First-principles data

gas-phase dissociative electron attachment e⁻ + SnH3(iPr) → SnH2(iPr)⁻ + H | CCSD(T)//ωB97X-D3(BJ) (remark: not checked against measurements) | thermodynamic threshold (T = 0 K): 1.39 eV
MgO (Fm-3m), C on O's site, charge +4, C relaxed off the site, like an interstitial beside a vacancy, no free-carrier scattering, 1e20 defects/cm³ | r²SCAN + T-matrix and Boltzmann transport (remark: this method missed its lab check on dopants that give free carriers; the defect's scattering is probably a little low) | lattice thermal conductivity at room temperature with defect scattering from force-constant changes only: 32.5 W/m-K
Ru(0001) slab with an ordered (2×2) overlayer of O adatoms in threefold hcp positions (¼ monolayer), N atom (bonded to 3 Ru of the surface) of adsorbed atomic N, at a coverage of 0.99/nm² | RPBE ΔSCF on r²SCAN+rVV10 geometries | N 1s BE (vs. EF, one-point calibration to experiment): 396.97 eV
Hf0.5Zr0.5O2 (orthorhombic, (100) orientation) on SiO2 (amorphous), Zr atom (bonded to 7 O at 2.03 to 2.50 Å; 3.0 Å from the defect's centre; 3.6 Å into the orthorhombic Hf0.5Zr0.5O2 from the interface) at interstitial H (charge +1; 4.0 Å into the orthorhombic Hf0.5Zr0.5O2 from the interface) in a stack | HSE06 ΔSCF (remark: atoms' shifts narrowly missed their lab check; one small model of the interface; the alloy is an ordered stand-in) | Zr 3d BE shift vs. the same atom without the defect: 0.20 eV
the gas-phase dissociative electron attachment e⁻ + GeClBr3 → GeBr3⁻ + Cl | B2GP-PLYP-D3(BJ)//ωB97X-D3(BJ) (remark: not checked against measurements) | thermodynamic threshold (T = 0 K): -0.17 eV
pristine monoclinic ZrO2(-111), C atom (bonded to 2 C and N) of intact adsorbed aniline, at a coverage of 0.75/nm² | PBEsol ΔSCF on r²SCAN+rVV10 geometries (remark: its lab check passed, but had no case like this) | C 1s BE (vs. E_vac of the adsorbate-free surface, one-point calibration to experiment): 291.25 eV
4H-silicon carbide (P63mc), P–F complex (P_C–F_C), lowest-energy configuration for each charge state | HSE06 (remark: not checked against measurements) | defect relaxation volume for q = 0: 16.9 Å3 | dE_f/dε for biaxial strain in the (001) plane, tension positive, q = 0: -166 meV/% | rate of change of the formation energy with uniaxial-stress tensile strain along [100], q = 0, lowest value over orientations: -175 meV/% | rate of change of the formation energy with uniaxial-stress tensile strain along [100], q = 0, highest value over orientations: 9 meV/%
a-InGaZnO4 (cooling rate 270 K/ps), In atom (neighbours O at 2.06, 2.12, 2.15 and 2.16 Å; nearest metal Zn at 2.82 Å; 2.1 Å from the defect) at an O vacancy holding one H (charge 0; as H on metal; the missing O was bonded to 1 In, 1 Ga and 1 Zn; nearest metals Zn at 1.7 Å, In at 2.1 Å, Ga at 2.5 Å, Zn at 3.2 Å and Zn at 3.5 Å) | r²SCAN (remark: not checked against measurements; a learned potential made the glass; this method's Ga and In couplings were 30 to 70% too small in two measured radicals; the isotropic part lacks core polarization; this form is never the stable one in HSE06) | a_iso(¹¹⁵In): 999 MHz | principal ¹¹⁵In hyperfine coupling constant of least magnitude: 934 MHz | intermediate-magnitude principal value of the ¹¹⁵In hyperfine tensor: 950 MHz | ¹¹⁵In HFCC (largest-magnitude principal component): 1114 MHz
a-Al2O3 with OH coverage of 7.2 nm⁻², surface Al atom (bonded to 5 O, and to O of the adsorbate; 2.0 Å below the adsorbate-free surface's top heavy atom) beside intact adsorbed EtOH, at a coverage of 0.90/nm² | r²SCAN ΔSCF on r²SCAN+rVV10 geometries (remark: one small patch, and a learned potential made the glass; the surface is metastable, as it has a lower form) | Al 2p3/2 BE shift from the substrate signal: 0.80 eV | initial-state contribution to the Al 2p3/2 core-level shift relative to the substrate peak: 0.64 eV | final-state contribution to the Al 2p3/2 core-level shift relative to the substrate peak: 0.16 eV
Mo at the Ru(0001)/TiN(111) coincidence interface with Ti-terminated TiN, solute occupying the most compressed Ru site, one per 1.01 nm², surface cells matched 16:13, rotated by 13.9°, TiN strained 0.3% and 0.3% | r²SCAN (remark: not checked against measurements; an idealized interface, with no sites tried inside the TiN) | segregation energy relative to a substitutional site in bulk Ru (negative = favorable segregation): 0.02 eV
aqueous cleavage of the Si-O bond of Si(OH)2-O in the ring Si(OH)2O(Si(OH)2O)2 (a cluster model of strained SiO2) by acid hydrolysis with H3O⁺, associative pathway, 3 additional explicit waters, etchant concentration 1 mol/L | PBE0-D3(BJ)/SMD//B3LYP-D4 (remark: this method missed its lab check; probably too high, as the hydronium must stay beside the bond) | reactant-complex free energy at 25 °C, referenced to the free reactants: 14.8 kJ mol⁻¹ | ΔG‡(TS1) vs. separated reactants (Si–O formation, 25 °C): 72.7 kJ mol⁻¹ | Gibbs free energy of the first intermediate (adduct) relative to the separated reactants at 25 °C: 62.2 kJ mol⁻¹ | relative Gibbs energy of TS2 (hydrogen transfer, 25 °C, separated reactants as zero): 84.2 kJ mol⁻¹ | Gibbs energy ΔG of the 2nd intermediate (addition complex) relative to the infinitely separated reactants at 25 °C: 87.1 kJ mol⁻¹ | Gibbs energy ΔG at 25 °C of transition state 3 (silicon–oxygen bond cleavage accompanied by hydrogen transfer) referenced to infinitely separated reactants: 91.4 kJ mol⁻¹
amorphous oxide of In and Zn in the atomic ratio 2:1, In atom (bonded to 5 O; 2.93 Å from the defect) at interstitial H (charge -1; as a hydroxyl; nearest metals Zn at 2.3 Å, Zn at 2.5 Å, In at 2.7 Å, In at 2.9 Å and In at 2.9 Å) | HSE06 on r²SCAN geometries (remark: such values missed their lab check, which had only other elements; a learned potential made the glass; it may ionize in a larger cell; metals trap two of the electrons, and in HSE06 such forms are almost never as stable as charge +1; includes a lasting rearrangement of the glass) | quadrupole coupling constant C_Q of ¹¹⁵In: 203 MHz
polar orthorhombic Hf0.5Zr0.5O2 (space group 29) with a cation-site Ti fraction of 6.25%, biaxially strained (-1%) (001) film, single Hf15Zr15Ti2O64 SQS, coherent polarization reversal by exchange of the polar and nonpolar spacer layers | r²SCAN+rVV10 (remark: not checked against measurements) | switching barrier Eb: 64.2 meV per formula unit | energy difference between the reversed and initial states at fixed dopant positions: 0.1 meV per formula unit | c-axis spontaneous polarization, half the polarization change on switching: 57.6 μC cm⁻²
non-crystalline In2O3, In atom (bonded to 5 O; 3.99 Å from the defect) at interstitial H (charge +1; as a hydroxyl; nearest metals In at 2.7 Å, In at 2.7 Å, In at 2.7 Å, In at 2.8 Å and In at 2.9 Å) | r²SCAN (remark: not checked against measurements; a learned potential made the glass; without the cell's charged background, about 0.2 eV higher per unit of positive charge; with the core hole its sign may differ) | initial-state indium 1s core-electron binding energy minus its mean value in the film without defects: -0.19 eV | initial-state In 1s core-level binding energy shift relative to the same atom in the defect-free structure: 0.02 eV
amorphous silicon oxycarbide with 9% C and no H (modelled as Si42C10O64), reaction Si-C + H2O → Si-OH + H-C of one molecule with one Si-C bond, at one 2.05 Å bond picked for a low transition state, with the attacked Si bonded to 2 O and 2 C, and the leaving C to 4 Si at angles of 100°, 101° and 113° to the bond | transition-state theory on r²SCAN+rVV10 (remark: not checked against measurements; the glass is a bond-switching model; no tunnelling or back reaction) | log₁₀ A (pre-exponential factor A in s⁻¹, with zero-point correction, 900 °C): 10.5
Al at the Σ5 (310)[001] symmetric tilt grain boundary in fcc Cu, substituting for Cu, 4.95 solute atoms per nm² | PBEsol + Landauer transport (remark: the same calculation in r2SCAN missed its lab check on pure metals' clean boundaries; may not be converged) | segregation-induced change in GB specific resistance: 0.038 fΩ m² | resistance-area product: 0.189 fΩ m² | R̄: 17.8 % | Landauer G/A: 0.9430 ×10¹⁵ S/m²
gallium(III) nitride, As-for-Ga substitution (As_Ga), charge state q = 0 | r²SCAN | As off-site displacement Δr: 0.03 Å
m-hafnium dioxide, O–Zr complex (O_i–Zr_Hf), C1 geometry, q = +2 | RPBE at r²SCAN's lattice | interatomic distance d_O–O from the defect O, averaged over 2 adjacent O atoms: 1.507 Å
the Σ3 (110) twist grain boundary in rock-salt TiC | PBEsol + Landauer transport (remark: the same calculation in r2SCAN missed its lab check on pure metals' clean boundaries) | resistance-area product: 25.3 fΩ m² | R̄: 89.0 % | Landauer G/A: 0.03516 ×10¹⁵ S/m²
amorphous gallium zinc oxide (1:5 Ga:Zn) with one O replaced by N, O site originally coordinated by four Zn atoms at 1.93, 1.95, 1.95 and 2.02 Å | HSE06 (remark: a learned potential made the glass; not checked against measurements, and a related check on crystals missed; the RPA puts such levels lower in energy; one site in one model) | (+/-) level's depth below the conduction band minimum: 1.33 eV
bare TiN(100) surface, C atom (bonded to H and 2 C; one of 2 alike) of intact adsorbed CoCp(CO)2, at a coverage of 0.86/nm² | r²SCAN on r²SCAN+rVV10 geometries (remark: partly dissociated, with a bond stretched by over 18%) | C Bader charge (ground state): 0.01 e | Bader atomic charge q(C) in the core-hole final state, hole charge counted: -1.25 e | screening electrons gained by the adsorbate with the core hole (Bader count, which overstates charge transfer): 0.66 | difference between the highest and lowest initial-state C 1s shifts of like atoms: 0.32 eV
Ir(111): cyclo[C(CHC)CHCHCHCH]* → cyclo[C(CHC)CCHCHCH]* + H* | optB88-vdW//rev-vdW-DF2 (remark: not checked against measurements) | ΔE of reaction with adsorbates at infinite separation: 0.61 eV
isolated neutral Tc–Tl atom pair, energies in the center-of-mass system, collision at zero impact parameter, lowest state found | scalar-relativistic MP2 (remark: not checked against measurements) | r_min(E = 300 eV): 0.988 Å
rhombohedral silver orthoborate (R32), r²SCAN geometry | r²SCAN (remark: the lattice has imaginary phonons at 295 K in one or more functionals) | average Fermi velocity: 3.60 ×10⁵ m/s
isolated neutral Cd–Re atom pair, lowest electronic state found, relative to the separated-atom limit | scalar-relativistic r²SCAN (remark: not checked against measurements) | two-body interaction energy at 0.9 Å separation: 430.8 eV | two-body interaction energy at 1 Å separation: 267.5 eV
the aqueous cleavage of the Si-N bond of SiF3-N(SiH3)2 (a cluster model of silicon nitride) by water (helped by H2SO4), 3 further explicit waters, etchant at 1 mol/L, its parts already together, an alternative to the lowest path found, associative path | ωB97M-V/C-PCM//B3LYP-D4 (remark: this method missed its lab check; ωB97M-V's Si-N barriers are far below those from measured etch rates) | ΔG‡(25 °C, largest rise from reactants or any earlier minimum): 53.9 kJ mol⁻¹
polar orthorhombic (Pca21) HfO2 with Si on 6.25% of the cation sites, with the dopants filling adjacent cation planes in turn, normal to the polar phase's c axis, stress-free, Hf30Si2O64 cell, uniform polarization reversal through the tetragonal structure | r²SCAN+rVV10 (remark: the tetragonal structure is distorted) | average anion displacement relative to the cations: 0.484 Å | effective anion charge averaged over the switching path: -1.95 e
gas-phase ligand exchange Pt(CH3)3Cp + BH3 → PtH(CH3)2Cp + BH2CH3 | ωB97X-D3(BJ) | new Pt–H bond length in the first product: 1.54 Å | Mayer bond order of the first product's new platinum–hydrogen bond: 0.86 | charge on Pt in the first product from Hirshfeld population analysis: 0.42 e | length of the newly formed B–C bond in the second product: 1.56 Å | second-product Mayer bond order for the newly created B–C bond: 1.16 | B Hirshfeld charge (product 2): 0.18 e
amorphous indium gallium zinc oxide with an atomic ratio of In:Ga:Zn = 1:1:2, Zn atom (bonded to 4 O and 1 H; to 5 O without the defect; 1.62 Å from the defect) at an O vacancy holding one H (charge -1; as H on metal; the missing O was bonded to 1 Ga and 2 Zn; nearest metals Zn at 1.6 Å, Zn at 1.9 Å, Ga at 2.0 Å, Zn at 2.9 Å and Ga at 3.3 Å) | HSE06 on r²SCAN geometries (remark: such values missed their lab check; a learned potential made the glass; it may ionize in a larger cell; metals trap two of the electrons, and in HSE06 such forms are almost never as stable as charge +1) | nuclear quadrupole coupling constant C_Q of ⁶⁷Zn: 13.8 MHz
diamond-cubic Ge, substitutional Gd atom | HSE06 (remark: an unsure finite-size correction; not converged with the cell's size; spin-orbit coupling matters here, and is left out; a charge may not be stable; this method missed its lab check; 4f levels left out) | (+/0) level relative to the valence band maximum: 0.04 eV | (+/0) level's depth below the conduction band minimum: 0.72 eV | (0/-) level relative to the valence band maximum: 0.13 eV | (0/-) level's depth below the conduction band minimum: 0.63 eV
gas-phase electron-impact dissociative ionization e + CHBr3 → CHBr2⁺ + Br + 2e | B2GP-PLYP-D3(BJ)//ωB97X-D3(BJ) (remark: this method's mean absolute error is over its lab check's limit) | thermodynamic threshold (T = 0 K): 10.53 eV
amorphous oxide of In and Ga in the atomic ratio 1:2, O atom (bonded to 1 In and 2 Ga; 3.95 Å from the defect) at interstitial H (charge -1; as H on metal; nearest metals In at 1.9 Å, In at 1.9 Å, Ga at 2.7 Å, Ga at 2.8 Å and Ga at 3.3 Å) | r²SCAN (remark: not checked against measurements; a learned potential made the glass; usually not the lowest form at this charge; without the cell's charged background, about 0.2 eV higher per unit of positive charge; with the core hole its sign may differ) | initial-state oxygen 1s core-electron binding energy minus its mean value in the film without defects: -0.07 eV | initial-state O 1s core-level binding energy shift relative to the same atom in the defect-free structure: -0.04 eV